Relaxed structures from a DFT study of Mn on Ga's site at the Ga core of the Frank partial of vacancy type in GaAs (F-43m)

They can include metastable forms and reference structures, such as a clean host or a free molecule. Learned potentials proposed many of the starting structures, and made any amorphous part.

The defect in the dipole's cell (As308Ga307Mn, charge +2, net moment 4.3 μB), relaxed in r2SCAN:
616
Lattice="21.3215 -21.2769 -1.8854 20.0624 21.2769 1.9412 0 0 16.0337" pbc="T T T"
As 23.967 -11.878 0.049
Ga 26.284 -11.048 0.023
As 26.284 -8.589 0.029
Ga 28.528 -7.626 -0.012
As 33.068 -7.427 0.036
Ga 7.865 -6.642 0.043
As 28.511 -5.218 0.008
Ga 23.994 -4.546 0.032
As 7.914 -4.173 0.032
Ga 30.534 -3.868 0.007
As 35.289 -3.72 0.05
Ga 10.276 -3.619 -0.031
Ga 3.358 -2.957 0.03
As 24.075 -2.112 0.028
Ga 29.527 -1.682 0.035
Ga 26.323 -1.215 -0.025
As 3.504 -0.472 0.042
As 37.73 -0.35 0.048
As 19.115 -18.339 0.092
Ga 21.501 -17.58 0.094
As 21.586 -15.117 0.073
Ga 23.942 -14.341 0.059
Ga 16.95 -14.104 0.078
As 16.999 -11.638 0.071
Ga 19.346 -10.952 0.065
Ga 12.431 -10.407 0.079
As 19.372 -8.501 0.063
As 12.442 -7.951 0.09
Ga 21.694 -7.758 0.05
Ga 14.811 -7.391 0.06
Ga 35.283 -6.243 0.057
As 21.697 -5.313 0.051
As 14.84 -4.958 0.062
Ga 17.186 -4.327 0.067
Ga 37.655 -2.843 0.054
As 17.237 -1.906 0.088
Ga 19.551 -1.169 0.065
Ga 12.698 -0.593 0.093
Ga 14.954 2.126 0.214
As 12.6 1.741 0.865
Ga 9.468 7.575 1.788
As 7.361 6.186 1.938
As 14.092 7.667 1.924
As 9.53 10.041 1.878
As 16.308 11.033 1.95
Ga 11.678 11.347 1.919
Ga 27.458 -14.294 2.034
As 27.468 -11.787 2.039
Ga 29.675 -10.626 2.019
As 29.742 -8.145 2.028
Ga 25.136 -7.786 2.034
Ga 31.867 -6.793 2.045
As 25.122 -5.338 2.039
Ga 27.366 -4.413 1.98
As 31.902 -4.202 2.012
As 4.507 -3.837 2.032
Ga 6.895 -3.167 2.034
As 27.644 -1.994 1.969
Ga 22.977 -1.247 2.038
As 7.176 -0.654 2.023
As 34.099 -0.279 2.038
Ga 4.818 0.317 2.021
As 22.994 1.178 2.046
Ga 25.308 1.941 2.036
As 4.972 2.819 2.01
As 32.165 3.468 2.023
Ga 7.377 3.606 2.018
Ga 34.55 4.028 2.023
As 25.312 4.35 2.023
As 18.538 4.528 2.042
Ga 27.665 4.902 2.025
Ga 20.827 5.305 2.024
As 34.654 6.515 2.014
As 27.73 7.341 2.008
As 20.847 7.744 1.991
Ga 30.108 7.857 2.009
Ga 23.162 8.48 1.995
Ga 16.339 8.591 1.962
As 30.123 10.316 2
As 23.188 10.922 1.981
Ga 25.529 11.6 1.988
Ga 18.616 11.87 1.963
As 25.563 14.048 1.977
As 18.639 14.325 1.955
Ga 20.981 15.106 1.965
As 21.049 17.564 1.958
As 22.686 -18.406 2.103
Ga 17.95 -17.488 2.095
As 25.12 -15.148 2.067
As 18.066 -15.011 2.082
Ga 20.427 -14.28 2.078
As 20.476 -11.817 2.069
As 13.543 -11.342 2.072
Ga 22.811 -11.053 2.055
Ga 15.898 -10.721 2.075
As 22.829 -8.596 2.053
As 15.916 -8.269 2.075
As 8.957 -7.569 2.055
Ga 18.264 -7.625 2.068
Ga 11.307 -6.964 2.065
As 18.285 -5.187 2.071
As 11.322 -4.48 2.07
Ga 20.599 -4.456 2.058
Ga 13.73 -4.112 2.067
Ga 34.107 -2.871 2.05
As 20.674 -2.019 2.059
As 13.7 -1.716 2.074
Ga 16.076 -1.071 2.08
Ga 38.968 0.459 2.051
Ga 31.887 0.985 2.06
As 16.255 1.322 2.091
Ga 18.523 2.097 2.061
Ga 13.992 5.272 2.127
As 11.568 4.754 2.539
As 12.745 1.505 3.384
As 10.85 6.893 3.662
Ga 12.897 8.289 3.906
As 12.892 10.727 3.924
As 15.151 14.26 3.946
As 17.511 17.603 3.948
As 19.981 20.878 3.949
Ga 26.275 -11.04 4.045
As 26.279 -8.569 4.047
As 12.444 -7.941 4.046
Ga 28.511 -7.565 4.027
As 33.076 -7.444 4.042
As 28.48 -5.107 4.036
Ga 23.994 -4.559 4.048
Ga 30.66 -4.046 4.046
Ga 3.359 -2.96 4.028
Mn 29.163 -1.651 4.019
Ga 26.304 -1.243 4.047
As 3.509 -0.476 4
Ga 1.172 0.398 3.997
Ga 35.392 0.529 4.038
As 26.431 1.133 4.045
Ga 21.862 2.018 4.049
Ga 15.04 2.12 4.026
As 8.556 2.613 4.045
As 35.63 3.054 4.034
Ga 3.754 3.65 3.996
As 28.76 4.038 4.032
As 21.917 4.452 4.034
Ga 31.137 4.466 4.038
Ga 24.226 5.188 4.038
Ga 17.433 5.352 4.045
As 31.211 6.926 4.018
Ga 33.577 7.472 4.021
As 24.275 7.618 3.998
As 17.44 7.785 3.986
Ga 26.618 8.266 3.986
Ga 19.737 8.589 3.996
As 26.644 10.702 3.986
As 19.75 11.037 3.974
Ga 29.017 11.247 4
Ga 15.135 11.781 3.953
Ga 22.078 11.798 3.982
As 22.122 14.253 3.972
Ga 24.476 14.967 3.983
Ga 17.474 15.135 3.957
Ga 19.882 18.402 3.957
As 19.117 -18.339 4.104
Ga 21.503 -17.582 4.108
As 21.585 -15.118 4.086
Ga 23.941 -14.343 4.075
Ga 16.949 -14.109 4.084
As 23.961 -11.875 4.063
As 16.999 -11.643 4.076
Ga 19.346 -10.955 4.073
Ga 12.436 -10.397 4.061
As 19.372 -8.504 4.071
Ga 21.695 -7.764 4.06
Ga 14.81 -7.372 4.085
Ga 7.857 -6.638 4.059
Ga 35.286 -6.245 4.058
As 21.696 -5.318 4.061
As 14.832 -4.933 4.094
Ga 17.183 -4.324 4.077
As 7.899 -4.165 4.063
As 35.294 -3.719 4.05
Ga 37.659 -2.84 4.064
As 24.064 -2.127 4.052
As 17.237 -1.903 4.066
Ga 19.551 -1.164 4.055
Ga 12.703 -0.781 4.134
As 37.732 -0.347 4.055
Ga 8.248 0.111 4.147
As 30.648 0.309 4.059
As 19.561 1.266 4.091
As 15.17 4.514 4.086
Ga 10.266 -3.642 4.177
Ga 11.025 3.096 4.25
As 10.351 -1.224 4.814
Ga 28.709 1.717 4.782
Ga 9.557 7.324 5.786
As 9.597 9.885 5.833
As 7.348 6.147 5.9
As 13.995 7.536 5.939
Ga 11.682 11.318 5.924
Ga 27.493 -14.315 6.047
As 27.483 -11.804 6.037
Ga 29.704 -10.67 5.952
As 29.755 -8.174 6.009
Ga 31.868 -6.795 6.035
As 4.471 -3.852 6.042
Ga 4.669 0.338 6.031
Ga 31.968 0.869 6.047
As 22.954 1.167 6.046
Ga 25.239 1.906 6.032
As 4.955 2.821 6
As 32.166 3.407 6.033
Ga 7.377 3.597 6.017
Ga 34.538 4.02 6.039
As 25.348 4.334 6.022
Ga 27.69 5.019 6.003
Ga 20.811 5.294 6.039
As 34.653 6.507 6.028
As 27.719 7.425 6
As 20.859 7.735 5.996
Ga 30.111 7.875 6.015
Ga 16.252 8.523 5.979
Ga 23.172 8.48 5.999
As 30.13 10.33 6.007
As 23.19 10.92 5.987
As 16.285 10.987 5.962
Ga 25.535 11.581 5.994
Ga 18.596 11.847 5.974
As 25.563 14.034 5.989
As 18.631 14.309 5.964
Ga 20.975 15.098 5.972
As 21.048 17.56 5.963
As 22.698 -18.405 6.116
Ga 17.948 -17.487 6.105
As 25.138 -15.149 6.076
As 18.063 -15.009 6.092
Ga 20.423 -14.279 6.087
As 20.474 -11.816 6.079
As 13.535 -11.318 6.079
Ga 22.807 -11.051 6.068
Ga 15.898 -10.732 6.08
As 22.827 -8.594 6.066
As 15.918 -8.286 6.078
Ga 25.133 -7.781 6.057
As 8.971 -7.577 6.061
Ga 18.263 -7.63 6.076
Ga 11.356 -7.093 6.077
As 25.12 -5.334 6.057
As 18.281 -5.193 6.078
As 11.407 -4.665 6.084
Ga 20.595 -4.461 6.067
Ga 27.364 -4.407 6.089
As 31.906 -4.204 6.08
Ga 13.741 -4.007 6.101
Ga 6.836 -3.168 6.064
Ga 34.125 -2.891 6.056
As 20.646 -2.027 6.068
As 27.67 -1.992 6.102
As 13.851 -1.562 6.141
Ga 22.954 -1.258 6.062
Ga 16.2 -1.028 6.087
As 6.926 -0.637 6.084
As 34.17 -0.31 6.06
Ga 38.978 0.458 6.063
As 16.053 1.375 6.133
Ga 18.387 2.112 6.079
As 18.508 4.539 6.069
Ga 13.897 5.085 6.072
As 12.108 3.443 6.381
As 10.381 -1.188 7.342
Ga 28.643 1.804 7.263
As 10.707 6.869 7.842
Ga 12.828 8.211 7.934
As 12.874 10.678 7.933
Ga 26.284 -11.048 8.049
Ga 28.527 -7.627 8.043
As 33.069 -7.428 8.047
As 7.914 -4.173 8.048
Ga 10.276 -3.618 7.985
Ga 3.358 -2.957 8.047
Ga 8.334 0.205 7.964
Ga 1.17 0.399 8.037
As 30.562 0.486 8.046
As 26.415 1.158 8.03
As 8.588 2.822 8.045
As 35.63 3.05 8.045
Ga 3.774 3.651 8.005
As 28.745 4.103 8.004
As 21.926 4.45 8.037
Ga 31.134 4.473 8.018
Ga 24.232 5.188 8.009
As 31.213 6.933 8.019
Ga 33.575 7.491 8.025
As 24.273 7.618 8.008
As 17.448 7.785 7.98
Ga 26.618 8.256 8.021
Ga 19.744 8.586 7.99
As 26.642 10.693 8.006
As 19.751 11.033 7.979
Ga 29.012 11.244 8.009
Ga 15.114 11.766 7.956
Ga 22.076 11.793 7.988
As 22.113 14.246 7.98
As 15.145 14.253 7.951
Ga 24.462 14.956 7.986
Ga 17.471 15.133 7.963
As 17.513 17.604 7.958
Ga 19.888 18.405 7.966
As 20.007 20.882 7.958
As 19.115 -18.34 8.111
Ga 21.501 -17.58 8.112
As 21.586 -15.117 8.091
Ga 23.942 -14.341 8.078
Ga 16.95 -14.102 8.095
As 23.966 -11.878 8.068
As 17 -11.637 8.088
Ga 19.346 -10.951 8.083
Ga 12.431 -10.405 8.095
As 26.283 -8.59 8.054
As 19.372 -8.501 8.081
As 12.443 -7.949 8.107
Ga 21.694 -7.758 8.072
Ga 14.812 -7.39 8.077
Ga 7.865 -6.642 8.059
Ga 35.284 -6.243 8.064
As 21.697 -5.313 8.072
As 28.51 -5.22 8.052
As 14.841 -4.956 8.078
Ga 23.994 -4.546 8.067
Ga 17.187 -4.326 8.085
Ga 30.536 -3.876 8.08
As 35.291 -3.721 8.071
Ga 37.656 -2.843 8.076
As 24.076 -2.113 8.063
As 17.237 -1.905 8.107
Ga 29.532 -1.69 8.066
Ga 19.55 -1.169 8.086
Ga 26.327 -1.219 8.077
Ga 12.697 -0.591 8.11
As 3.504 -0.472 8.06
As 37.733 -0.35 8.071
Ga 35.393 0.525 8.076
As 19.569 1.261 8.05
Ga 21.869 2.017 8.051
As 15.11 4.53 8.117
Ga 17.388 5.355 8.078
Ga 14.953 2.125 8.232
Ga 10.727 4.355 8.16
As 12.599 1.741 8.886
Ga 9.47 7.573 9.797
As 14.092 7.667 9.939
As 9.53 10.04 9.887
Ga 11.678 11.345 9.921
Ga 29.685 -10.628 10.033
Ga 27.398 -4.387 10.05
As 4.508 -3.839 10.049
As 27.722 -1.957 10.048
As 7.176 -0.654 10.04
Ga 4.819 0.316 10.038
Ga 25.301 1.957 10.042
As 4.973 2.819 10.027
As 32.165 3.474 10.04
Ga 7.378 3.606 10.034
Ga 34.55 4.032 10.044
As 25.305 4.362 10.035
Ga 27.656 4.917 10.027
Ga 20.828 5.306 10.039
As 7.361 6.186 9.954
As 34.655 6.518 10.032
As 27.729 7.352 10.016
As 20.847 7.744 10.007
Ga 30.109 7.86 10.024
Ga 23.163 8.48 10.008
Ga 16.339 8.591 9.978
As 30.124 10.318 10.016
As 23.189 10.922 9.996
As 16.308 11.033 9.966
Ga 25.53 11.598 10
Ga 18.616 11.869 9.98
As 25.564 14.046 9.992
As 18.64 14.325 9.972
Ga 20.981 15.105 9.982
As 21.05 17.564 9.976
As 22.687 -18.407 10.12
Ga 17.948 -17.489 10.113
As 25.121 -15.149 10.084
As 18.066 -15.011 10.099
Ga 20.428 -14.279 10.096
Ga 27.461 -14.294 10.051
As 20.478 -11.815 10.086
As 27.474 -11.79 10.058
As 13.546 -11.337 10.089
Ga 22.813 -11.049 10.074
Ga 15.9 -10.718 10.092
As 22.835 -8.59 10.072
As 15.918 -8.266 10.092
As 29.765 -8.163 10.054
Ga 25.143 -7.772 10.06
As 8.958 -7.568 10.072
Ga 18.266 -7.623 10.086
Ga 11.308 -6.963 10.081
Ga 31.889 -6.775 10.062
As 25.144 -5.32 10.06
As 18.286 -5.185 10.089
As 11.322 -4.479 10.087
Ga 20.6 -4.453 10.079
As 31.895 -4.264 10.063
Ga 13.73 -4.112 10.084
Ga 6.895 -3.168 10.051
Ga 34.068 -2.914 10.068
As 20.675 -2.016 10.081
As 13.698 -1.715 10.091
Ga 22.978 -1.245 10.07
Ga 16.074 -1.069 10.097
As 34.083 -0.297 10.062
Ga 38.968 0.458 10.074
Ga 31.891 0.992 10.057
As 22.992 1.181 10.058
As 16.255 1.323 10.108
Ga 18.523 2.098 10.076
As 18.538 4.528 10.059
Ga 13.992 5.272 10.142
As 11.568 4.754 10.553
As 12.745 1.505 11.404
As 10.848 6.894 11.677
Ga 12.893 8.293 11.918
As 12.887 10.73 11.936
Ga 28.508 -7.585 12.044
Ga 3.359 -2.961 12.045
Ga 29.54 -1.689 12.037
As 3.51 -0.477 12.017
Ga 1.174 0.397 12.014
Ga 15.04 2.122 12.044
Ga 3.755 3.65 12.013
As 31.214 6.935 12.035
Ga 33.58 7.479 12.038
As 24.274 7.623 12.015
As 17.439 7.786 12.003
Ga 26.617 8.272 11.999
Ga 19.738 8.589 12.013
As 26.644 10.706 12
As 19.75 11.036 11.991
Ga 29.018 11.249 12.016
Ga 15.132 11.782 11.966
Ga 22.078 11.796 11.998
As 15.148 14.259 11.959
As 22.122 14.252 11.989
Ga 24.476 14.965 11.999
Ga 17.471 15.134 11.973
As 17.51 17.601 11.968
Ga 19.88 18.401 11.976
As 19.981 20.877 11.968
As 19.117 -18.341 12.119
Ga 21.503 -17.583 12.124
As 21.585 -15.12 12.103
Ga 23.94 -14.345 12.091
Ga 16.949 -14.107 12.1
As 23.961 -11.879 12.08
As 17 -11.641 12.093
Ga 19.347 -10.952 12.09
Ga 26.273 -11.044 12.061
Ga 12.438 -10.393 12.078
As 26.279 -8.584 12.063
As 19.375 -8.501 12.087
As 12.445 -7.938 12.063
Ga 21.698 -7.757 12.077
As 33.078 -7.459 12.06
Ga 14.811 -7.371 12.102
Ga 7.858 -6.638 12.076
Ga 35.28 -6.253 12.075
As 21.705 -5.311 12.078
As 28.497 -5.186 12.054
As 14.832 -4.932 12.111
Ga 24.004 -4.544 12.065
Ga 17.182 -4.323 12.094
As 7.899 -4.165 12.08
Ga 30.547 -3.872 12.058
As 35.285 -3.728 12.068
Ga 37.647 -2.844 12.081
As 24.099 -2.111 12.068
As 17.234 -1.902 12.083
Ga 19.546 -1.162 12.071
Ga 26.361 -1.22 12.062
As 37.721 -0.349 12.073
As 30.545 0.499 12.062
Ga 35.375 0.522 12.058
As 26.404 1.158 12.058
As 19.561 1.268 12.106
Ga 21.861 2.022 12.063
As 8.556 2.614 12.062
As 35.627 3.05 12.051
As 28.742 4.116 12.055
As 15.169 4.517 12.104
As 21.916 4.455 12.051
Ga 31.132 4.476 12.056
Ga 24.224 5.195 12.055
Ga 17.433 5.353 12.061
Ga 10.266 -3.642 12.193
Ga 12.703 -0.781 12.152
Ga 8.248 0.111 12.164
Ga 11.026 3.097 12.267
As 10.351 -1.224 12.832
Ga 28.622 1.827 12.814
Ga 9.558 7.325 13.803
As 9.601 9.876 13.848
As 7.35 6.145 13.917
Ga 11.681 11.318 13.942
Ga 29.714 -10.672 13.97
As 29.777 -8.191 14.014
Ga 4.67 0.337 14.047
As 4.956 2.82 14.017
As 32.161 3.411 14.049
Ga 7.378 3.597 14.035
As 25.344 4.346 14.041
Ga 27.677 5.06 14.036
As 34.652 6.51 14.044
As 13.989 7.544 13.956
As 27.714 7.457 14.026
As 20.859 7.736 14.014
Ga 30.112 7.88 14.033
Ga 16.25 8.526 13.996
Ga 23.173 8.48 14.019
As 30.132 10.334 14.024
As 23.19 10.921 14.006
As 16.28 10.989 13.978
Ga 25.535 11.58 14.013
Ga 18.593 11.847 13.991
As 25.563 14.033 14.007
As 18.628 14.309 13.981
Ga 20.972 15.096 13.989
As 21.048 17.558 13.98
As 22.698 -18.406 14.132
Ga 17.947 -17.487 14.119
As 25.139 -15.149 14.092
As 18.064 -15.008 14.108
Ga 20.424 -14.278 14.103
Ga 27.495 -14.315 14.063
As 20.476 -11.814 14.095
As 27.489 -11.807 14.051
As 13.535 -11.318 14.095
Ga 22.81 -11.046 14.083
Ga 15.898 -10.732 14.097
As 22.834 -8.587 14.081
As 15.918 -8.286 14.094
Ga 25.14 -7.767 14.065
As 8.971 -7.576 14.078
Ga 18.264 -7.629 14.092
Ga 11.357 -7.093 14.095
Ga 31.886 -6.772 14.051
As 25.143 -5.315 14.068
As 18.282 -5.193 14.094
As 11.407 -4.665 14.101
Ga 20.595 -4.46 14.08
Ga 27.396 -4.378 14.055
As 31.894 -4.257 14.059
Ga 13.741 -4.008 14.118
As 4.471 -3.852 14.058
Ga 6.836 -3.168 14.081
Ga 34.083 -2.929 14.072
As 20.646 -2.025 14.08
As 27.741 -1.952 14.057
Ga 22.954 -1.255 14.061
Ga 16.199 -1.028 14.104
As 6.927 -0.638 14.101
As 34.138 -0.326 14.07
Ga 38.976 0.455 14.076
Ga 31.941 0.872 14.066
As 22.945 1.171 14.064
As 16.055 1.377 14.15
Ga 25.225 1.919 14.051
Ga 18.389 2.114 14.096
Ga 34.535 4.022 14.052
As 18.509 4.54 14.086
Ga 13.895 5.091 14.09
Ga 20.812 5.295 14.058
As 13.851 -1.563 14.158
As 12.105 3.45 14.4
Ga 28.626 1.824 15.287
As 10.38 -1.189 15.36
As 10.705 6.873 15.862
Ga 8.334 0.206 15.981
As 26.404 1.16 16.045
Ga 3.774 3.65 16.022
As 28.741 4.121 16.022
Ga 31.133 4.474 16.038
Ga 24.233 5.188 16.034
As 31.213 6.934 16.036
Ga 33.576 7.491 16.042
As 24.273 7.618 16.03
As 17.447 7.786 15.997
Ga 12.825 8.215 15.957
Ga 19.743 8.587 16.007
As 12.87 10.683 15.956
As 26.641 10.698 16.03
As 19.75 11.033 15.996
Ga 29.012 11.245 16.028
Ga 15.111 11.768 15.976
Ga 22.075 11.793 16.006
As 22.112 14.246 15.997
As 15.141 14.253 15.971
Ga 24.462 14.956 16.004
Ga 17.467 15.132 15.982
As 17.511 17.602 15.972
Ga 19.886 18.404 15.982
As 20.006 20.881 15.973
Ga 1.17 0.399 16.052
As 30.544 0.501 16.071
Ga 35.387 0.523 16.073
As 19.569 1.261 16.07
Ga 21.868 2.017 16.072
As 8.588 2.823 16.063
As 35.629 3.05 16.055
As 15.11 4.532 16.133
As 21.926 4.451 16.057
Ga 17.388 5.356 16.095
Ga 26.616 8.263 16.052
Ga 10.725 4.361 16.181
